Calculated properties

| Compound | System | Method | Remark | Result |
|---|---|---|---|---|
| H/diamond(110) | reaction NH2(g) + H* → NH3(g) (abstraction by a radical) at a surface C atom, surface cell area 1.07 nm² | transition-state theory on HSE06-D3(BJ)//r2SCAN+rVV10 with a ωB97M-V cluster correction | r2SCAN+rVV10 missed its lab check on barriers | log10 of the reaction rate per free site in s⁻¹ from the gas at 1 Torr and 700 °C 2.6; log10 of the reaction rate per free site in s⁻¹ from the gas at 1 Torr and 900 °C 2.9; log10 of the reaction rate per free site in s⁻¹ from the gas at 1 Torr and 1100 °C 3.1 |
| hydrogen-terminated silicon (110) with one Si-H bond per top-layer atom | etch step (*Si)(*SiH)2Si• + NF3(g) → (*Si)(*SiH)2SiF + NF2(g) (the dangling bond taking F from NF3), 1.25 nm² supercell | transition-state theory on rev-vdW-DF2//r2SCAN+rVV10 | r2SCAN+rVV10 missed its lab check on barriers; semilocal DFT tends to lower or remove radicals' barriers | log10 of the reaction rate per free site in s⁻¹ from the gas phase at 1 Torr and 25 °C 4.5; log10 of the reaction rate per free site in s⁻¹ from the gas phase at 1 Torr and 250 °C 3.9; log10 of the reaction rate per free site in s⁻¹ from the gas phase at 1 Torr and 600 °C 3.9 |
| germanium (100) surface in the 2×1 reconstruction with one fluorine atom at each end of every dimer | etch step F2(g) → F (on a further Ge and a further Ge) + F (on the site's neighbour Ge), with the surface's Ge-Ge parted (the first reaction of F2 near the Ge-Ge back bond of (*Ge)2(*GeF)GeF), 1.28 nm² supercell | transition-state theory on HSE06-D3(BJ)//r2SCAN+rVV10 | r2SCAN+rVV10 missed its lab check on barriers; another bond may react more easily | log10 of the reaction rate per free site in s⁻¹ from the gas phase at 1 Torr and 25 °C 1.4; log10 of the reaction rate per free site in s⁻¹ from the gas phase at 1 Torr and 250 °C 2.2; log10 of the reaction rate per free site in s⁻¹ from the gas phase at 1 Torr and 600 °C 2.7 |
| clean InAs(111)B-2×2 | reaction Zn(C2H5)2(g) → ZnC2H5* + C2H5* (dissociative adsorption) at two atoms of one trimer (bare As and bare As), 1.92 nm² cell | transition-state theory on r2SCAN+rVV10 | this method missed its lab check on barriers | log10 of the reaction rate per free site in s⁻¹ from the gas at 1 Torr and 400 °C -0.7; log10 of the reaction rate per free site in s⁻¹ from the gas at 1 Torr and 550 °C -0.4; log10 of the reaction rate per free site in s⁻¹ from the gas at 1 Torr and 700 °C -0.2; log10 of the surface reaction rate constant in s⁻¹, starting from the adsorbed state, at 400 °C 6.9; log10 of the surface reaction rate constant in s⁻¹, starting from the adsorbed state, at 550 °C 7.9; log10 of the surface reaction rate constant in s⁻¹, starting from the adsorbed state, at 700 °C 8.6 |
| otherwise H-passivated Ge(001)-2×1 surface | reaction SiHCl3(g) → SiHCl2* + Cl* (dissociative adsorption; SiHCl2 goes to the Ge atom and Cl to the Sn atom) at neighbouring atoms of two dimers in one row (bare Ge and bare Sn), surface cell area 2.56 nm² | transition-state theory on rev-vdW-DF2//r2SCAN+rVV10 | r2SCAN+rVV10 missed its lab check on barriers | log10 of the reaction rate per free site in s⁻¹ from the gas at 1 Torr and 300 °C -0.2; log10 of the reaction rate per free site in s⁻¹ from the gas at 1 Torr and 400 °C 0.0; log10 of the reaction rate per free site in s⁻¹ from the gas at 1 Torr and 500 °C 0.1; log10 of the surface reaction rate constant in s⁻¹, starting from the adsorbed state, at 300 °C 7.6; log10 of the surface reaction rate constant in s⁻¹, starting from the adsorbed state, at 400 °C 8.2; log10 of the surface reaction rate constant in s⁻¹, starting from the adsorbed state, at 500 °C 8.7 |
| α-cristobalite SiO2(101) surface with a single-silanol density of 4.9 nm⁻² | reaction O-WCl4* + H2S → O-WCl3(SH)* + HCl (co-reactant's ligand exchange; following O-H* + WCl5 → O-WCl4* + HCl; the grafted W is bonded to one O and one OH of the surface), surface cell area 1.63 nm² | transition-state theory on HSE06-D3(BJ)//r2SCAN+rVV10 | r2SCAN+rVV10 missed its lab check on barriers; the products lie above the transition state; the saddle may be that of another motion | log10 of the reaction rate per free site in s⁻¹ from the gas at 1 Torr and 200 °C 4.2; log10 of the reaction rate per free site in s⁻¹ from the gas at 1 Torr and 300 °C 3.9; log10 of the reaction rate per free site in s⁻¹ from the gas at 1 Torr and 400 °C 3.8; log10 of the surface reaction rate constant in s⁻¹, starting from the adsorbed state, at 100 °C 3.1; log10 of the surface reaction rate constant in s⁻¹, starting from the adsorbed state, at 200 °C 5.2; log10 of the surface reaction rate constant in s⁻¹, starting from the adsorbed state, at 300 °C 6.6 |
| F-saturated 4H-SiC(0001), where each top Si atom holds one F | etch step (*C)3SiF + F(g) → (*C)2SiF2 + *C• (F• breaking the Si-C back bond, from the Si side), surface unit cell of 0.98 nm² | transition-state theory on HSE06-D3(BJ)//r2SCAN+rVV10 with a ωB97M-V cluster correction | r2SCAN+rVV10 missed its lab check on barriers; on the hexagonally stacked one of this polytype's two terraces; semilocal DFT tends to lower or remove radicals' barriers | log10 of the reaction rate per free site (s⁻¹) from the gas at 1 Torr and 25 °C -9.0; log10 of the reaction rate per free site (s⁻¹) from the gas at 1 Torr and 250 °C -3.5; log10 of the reaction rate per free site (s⁻¹) from the gas at 1 Torr and 600 °C -0.5 |
| fluorinated monoclinic HfO2(-111), with 18.3 F per nm² | ligand transfer F* + SiHCl(CH3)2 → H* + SiFCl(CH3)2, which hands H to a top Hf atom (originally bonded to 5 F and 3 O), 1.31 nm² cell | transition-state theory on ωB97M-V//r2SCAN+rVV10 | r2SCAN+rVV10 missed its lab check on barriers; the products lie above the transition state; the starting site has a lower form; the surface is metastable, as it has a lower form | log10 of the reaction rate per free site (s⁻¹) from the gas at 1 Torr and 150 °C -7.7; log10 of the reaction rate per free site (s⁻¹) from the gas at 1 Torr and 250 °C -6.3; log10 of the reaction rate per free site (s⁻¹) from the gas at 1 Torr and 350 °C -5.4; log10 of the surface reaction rate constant in s⁻¹ at 150 °C, from the adsorbed state -2.6; log10 of the surface reaction rate constant in s⁻¹ at 250 °C, from the adsorbed state 0.1; log10 of the surface reaction rate constant in s⁻¹ at 350 °C, from the adsorbed state 1.9 |
| α-AlF3(11-20) surface | ligand transfer F* + HI → I* + HF, which hands I to a top Al atom (originally bonded to 5 F), surface unit cell of 1.39 nm² | transition-state theory on r2SCAN+rVV10 | this method missed its lab check on barriers; the products lie above the transition state | log10 of the reaction rate per free site (s⁻¹) from the gas at 1 Torr and 150 °C 4.1; log10 of the reaction rate per free site (s⁻¹) from the gas at 1 Torr and 250 °C 3.7; log10 of the reaction rate per free site (s⁻¹) from the gas at 1 Torr and 350 °C 3.5; log10 of the surface reaction rate constant in s⁻¹ at 150 °C, from the adsorbed state 7.5; log10 of the surface reaction rate constant in s⁻¹ at 250 °C, from the adsorbed state 8.4; log10 of the surface reaction rate constant in s⁻¹ at 350 °C, from the adsorbed state 9.0 |
| Si0.5Ge0.5(100)-(2×1):F (one F per dimer atom) | etch step (*Ge)(*Si)GeF2 + HF(g) → (*Si)GeF3 + *GeH (HF breaking the Ge-Ge back bond; once the site has reacted with 1 F2), the Ge atom with initial neighbours F 1.72 Å, F 1.78 Å, Si 2.40 Å, Ge 2.43 Å, cleaving its 2.43 Å bond, 1.22 nm² slab cell | transition-state theory on RPBE//r2SCAN+rVV10 | r2SCAN+rVV10 missed its lab check on barriers; one random arrangement of the alloy | log10 of the reaction rate per free site in s⁻¹ from the gas phase at 1 Torr and 25 °C -26.8; log10 of the reaction rate per free site in s⁻¹ from the gas phase at 1 Torr and 250 °C -14.2; log10 of the reaction rate per free site in s⁻¹ from the gas phase at 1 Torr and 600 °C -7.3 |
| unpassivated β-Si3N4 (0001) surface | etch step *Si + *NH2 + HBr(g) → *Si-Br + NH3(g) (HBr turning NH2 into NH3; once the site has reacted with 2 HBr), 1.50 nm² supercell | transition-state theory on HSE06-D3(BJ)//r2SCAN+rVV10 | not checked against measurements; the surface is metastable, as it has a lower form | log10 of the reaction rate per free site in s⁻¹ from the gas phase at 1 Torr and 600 °C 4.2; log10 k (k in s⁻¹, reaction from the adsorbed state, 25 °C) 1.8; log10 k (k in s⁻¹, reaction from the adsorbed state, 250 °C) 6.6; log10 k (k in s⁻¹, reaction from the adsorbed state, 600 °C) 9.2 |
| clean GaP(110) | reaction SbH3(g) → SbH2* + H* (dissociative adsorption; SbH2 goes to the Ga atom and H to the P atom) at two bonded surface atoms (bare Ga and bare P), 1.25 nm² cell | transition-state theory on HSE06-D3(BJ)//r2SCAN+rVV10 | r2SCAN+rVV10 missed its lab check on barriers | log10 of the reaction rate per free site (s⁻¹) from the gas phase at 1 Torr and 400 °C 1.4; log10 of the reaction rate per free site (s⁻¹) from the gas phase at 1 Torr and 550 °C 1.7; log10 of the reaction rate per free site (s⁻¹) from the gas phase at 1 Torr and 700 °C 1.9; base-10 logarithm of the forward reaction rate constant (s⁻¹) from the adsorbed complex at 400 °C 5.4; base-10 logarithm of the forward reaction rate constant (s⁻¹) from the adsorbed complex at 550 °C 6.8; base-10 logarithm of the forward reaction rate constant (s⁻¹) from the adsorbed complex at 700 °C 7.8 |
| In0.5Ga0.5As(110) (clean surface) | etch step *GaBr2 + HBr(g) → *GaBr2-Br + H (on 1 As), where Br is shared with In (HBr splitting its H-Br bond; once the site has reacted with 2 HBr), 1.46 nm² supercell | transition-state theory on rev-vdW-DF2//r2SCAN+rVV10 | not checked against measurements; the alloy is an ordered stand-in; the molecule first splits at other atoms | log10 of the reaction rate per free site in s⁻¹ from the gas phase at 1 Torr and 600 °C 4.1; base-10 log of the barrier-crossing rate constant (s⁻¹) at 25 °C, intermediate as initial state -2.8; base-10 log of the barrier-crossing rate constant (s⁻¹) at 250 °C, intermediate as initial state 3.9; base-10 log of the barrier-crossing rate constant (s⁻¹) at 600 °C, intermediate as initial state 7.4 |
| hydroxylated α-Al2O3(0001) with 15.3 bridging OH/nm² | reaction CoCp(CO)2 → Co(C5H5)(CO)* + CO (neutral ligand's displacement), surface cell area 1.37 nm² | transition-state theory on rev-vdW-DF2//r2SCAN+rVV10 | not checked against measurements; a spin crossing wasn't calculated; a structure isn't fully relaxed; its electronic state is in doubt | log10 of the reaction rate per free site in s⁻¹ from the gas at 1 Torr and 100 °C -15.4; log10 of the reaction rate per free site in s⁻¹ from the gas at 1 Torr and 200 °C -11.9; log10 of the reaction rate per free site in s⁻¹ from the gas at 1 Torr and 300 °C -9.6; log10 of the reaction rate per free site in s⁻¹ from the gas at 1 Torr and 400 °C -8.0; log10 of the surface reaction rate constant in s⁻¹, starting from the adsorbed state, at 100 °C -11.0; log10 of the surface reaction rate constant in s⁻¹, starting from the adsorbed state, at 200 °C -5.8 |
| uncovered Au(111) surface | reaction SiH4 → SiH3* + H* (dissociative adsorption), surface cell area 1.16 nm² | transition-state theory on r2SCAN+rVV10 | this method missed its lab check on barriers | log10 of the reaction rate per free site in s⁻¹ from the gas at 1 Torr and 100 °C 3.0; log10 of the reaction rate per free site in s⁻¹ from the gas at 1 Torr and 200 °C 3.0; log10 of the reaction rate per free site in s⁻¹ from the gas at 1 Torr and 300 °C 3.0; log10 of the reaction rate per free site in s⁻¹ from the gas at 1 Torr and 400 °C 3.1; log10 of the surface reaction rate constant in s⁻¹, starting from the adsorbed state, at 100 °C 7.7; log10 of the surface reaction rate constant in s⁻¹, starting from the adsorbed state, at 200 °C 8.4 |
| clean wurtzite ZnO(10-10) surface | etch step CH2F2(g) → CH2F (on 1 O and 1 Zn) + F (on 1 Zn), with the surface's Zn-O formed, and Zn-O parted (CH2F2 breaking its C-F bond), 1.34 nm² supercell | transition-state theory on rev-vdW-DF2//r2SCAN+rVV10 | not checked against measurements | log10 of the reaction rate per free site in s⁻¹ from the gas phase at 1 Torr and 25 °C -12.9; log10 of the reaction rate per free site in s⁻¹ from the gas phase at 1 Torr and 250 °C -6.5; log10 of the reaction rate per free site in s⁻¹ from the gas phase at 1 Torr and 600 °C -2.9; log10 k (k in s⁻¹, reaction from the adsorbed state, 25 °C) -9.6; log10 k (k in s⁻¹, reaction from the adsorbed state, 250 °C) 0.1; log10 k (k in s⁻¹, reaction from the adsorbed state, 600 °C) 5.2 |
| amorphous HfF4 (a-HfF4) | ligand transfer F* + SOCl2 → Cl* + SOFCl, which hands Cl to a top Hf atom (originally bonded to 6 F), surface unit cell of 1.39 nm² | transition-state theory on r2SCAN+rVV10 | this method missed its lab check on barriers; a lower path may exist; one site of one small amorphous model; the barrier may be largely the molecule's release from another site; the products lie above the transition state | log10 of the reaction rate per free site (s⁻¹) from the gas at 1 Torr and 150 °C 1.6; log10 of the reaction rate per free site (s⁻¹) from the gas at 1 Torr and 250 °C 1.3; log10 of the reaction rate per free site (s⁻¹) from the gas at 1 Torr and 350 °C 1.1; log10 of the surface reaction rate constant in s⁻¹ at 150 °C, from the adsorbed state 3.6; log10 of the surface reaction rate constant in s⁻¹ at 250 °C, from the adsorbed state 5.3; log10 of the surface reaction rate constant in s⁻¹ at 350 °C, from the adsorbed state 6.5 |
| bare tetragonal SrTiO3(001), SrO-ended | etch step CF4(g) → CF3 (on 1 O and 1 Sr) + F (on 4 Sr and 1 Ti), with the surface's Ti-O, Sr-O and Sr-O parted (CF4 breaking its C-F bond), 1.21 nm² cell | transition-state theory on RPBE//r2SCAN+rVV10 | not checked against measurements | log10 of the reaction rate per free site (s⁻¹) from the gas at 1 Torr and 25 °C -29.4; log10 of the reaction rate per free site (s⁻¹) from the gas at 1 Torr and 250 °C -15.8; log10 of the reaction rate per free site (s⁻¹) from the gas at 1 Torr and 600 °C -8.2 |
| Si2N2O (amorphous, surface groups per nm²: 1.7 NH2, 3.4 OH, 3.4 NH) | etch step (*N)(*O)2Si(NH2) + H2O(g) → (*N)(*O)2Si(OH) + NH3(g) (H2O replacing NH2), Si site with initial bond lengths Si-O 1.63, 1.64 Å and Si-N 1.71, 1.72 Å, breaking the 1.71 Å bond, 1.18 nm² cell | transition-state theory on r2SCAN+rVV10 | this method missed its lab check on barriers; its edge-sharing tetrahedra may be unusually reactive; one patch of a glass that a learned potential made; one site of one small amorphous model; the surface is metastable, as it has a lower form | log10 of the reaction rate per free site in s⁻¹ from the gas phase at 1 Torr and 250 °C -2.8; log10 of the reaction rate per free site in s⁻¹ from the gas phase at 1 Torr and 600 °C -1.0; log10 k (k in s⁻¹, reaction from the adsorbed state, 25 °C) -8.7; log10 k (k in s⁻¹, reaction from the adsorbed state, 250 °C) 0.6; log10 k (k in s⁻¹, reaction from the adsorbed state, 600 °C) 5.5 |
| GaSb(110) (clean surface) | etch step CH3Cl(g) → CH3 (on 1 Sb) + Cl (on 1 Ga) (CH3Cl breaking its C-Cl bond), 1.58 nm² supercell | transition-state theory on rev-vdW-DF2//r2SCAN+rVV10 | not checked against measurements | log10 of the reaction rate per free site in s⁻¹ from the gas phase at 1 Torr and 25 °C 0.3; log10 of the reaction rate per free site in s⁻¹ from the gas phase at 1 Torr and 250 °C 1.0; log10 of the reaction rate per free site in s⁻¹ from the gas phase at 1 Torr and 600 °C 1.7; log10 k (k in s⁻¹, reaction from the adsorbed state, 25 °C) 3.9; log10 k (k in s⁻¹, reaction from the adsorbed state, 250 °C) 7.2; log10 k (k in s⁻¹, reaction from the adsorbed state, 600 °C) 9.0 |
| bare TiN film surface, (100) orientation | reaction H2O → OH* + H* (dissociative adsorption), surface cell area 1.16 nm² | transition-state theory on RPBE//r2SCAN+rVV10 | r2SCAN+rVV10 missed its lab check on barriers; its electronic state is in doubt | log10 of the reaction rate per free site in s⁻¹ from the gas at 1 Torr and 200 °C -0.3; log10 of the reaction rate per free site in s⁻¹ from the gas at 1 Torr and 300 °C 0.2; log10 of the reaction rate per free site in s⁻¹ from the gas at 1 Torr and 400 °C 0.5 |
| bare Al(111) | reaction H2O → OH* + H* (dissociative adsorption), 1.10 nm² cell | transition-state theory on RPBE//r2SCAN+rVV10 | r2SCAN+rVV10 missed its lab check on barriers | log10 of the reaction rate per free site in s⁻¹ from the gas at 1 Torr and 100 °C -5.0; log10 of the reaction rate per free site in s⁻¹ from the gas at 1 Torr and 200 °C -3.4; log10 of the reaction rate per free site in s⁻¹ from the gas at 1 Torr and 300 °C -2.4; log10 of the reaction rate per free site in s⁻¹ from the gas at 1 Torr and 400 °C -1.6 |
| clean m-WO3(001) | etch step CCl4(g) → CCl3 (near the surface, with no covalent bond to it) + Cl (on 1 W), where the CCl3 is held as a cation (CCl4 breaking its C-Cl bond), surface unit cell of 1.08 nm² | transition-state theory on rev-vdW-DF2//r2SCAN+rVV10 | not checked against measurements; the saddle may be that of another motion | log10 of the reaction rate per free site (s⁻¹) from the gas at 1 Torr and 25 °C -11.9; log10 of the reaction rate per free site (s⁻¹) from the gas at 1 Torr and 250 °C -5.9; log10 of the reaction rate per free site (s⁻¹) from the gas at 1 Torr and 600 °C -2.6; log10 of the surface reaction rate constant in s⁻¹ at 25 °C, from the adsorbed state -6.6; log10 of the surface reaction rate constant in s⁻¹ at 250 °C, from the adsorbed state 1.8; log10 of the surface reaction rate constant in s⁻¹ at 600 °C, from the adsorbed state 6.2 |
| LiF(100) slab | ligand transfer F* + HBr → Br* + HF, which hands Br to a top Li atom (originally bonded to 5 F), surface unit cell of 1.18 nm² | transition-state theory on r2SCAN+rVV10 | this method missed its lab check on barriers; a lower path may exist; the saddle may be that of another motion | log10 of the reaction rate per free site (s⁻¹) from the gas at 1 Torr and 150 °C -3.7; log10 of the reaction rate per free site (s⁻¹) from the gas at 1 Torr and 250 °C -2.4; log10 of the reaction rate per free site (s⁻¹) from the gas at 1 Torr and 350 °C -1.6; log10 of the surface reaction rate constant in s⁻¹ at 150 °C, from the adsorbed state 2.8; log10 of the surface reaction rate constant in s⁻¹ at 250 °C, from the adsorbed state 4.7; log10 of the surface reaction rate constant in s⁻¹ at 350 °C, from the adsorbed state 6.0 |